We ran rev-vdW-DF2 on CHCCHCCHCO* dissociation into CHCCHCCH* and CO* on Ru(0001) and found that its C-C distance in the transition state (breaking bond) is 1.59 Å, its magnitude of the transition state's imaginary frequency (rigid slab) is 110 cm-1, its net Bader charge on the adsorbate in the transition state is -1.06 e and its zero-point correction to the forward barrier is -0.05 eV.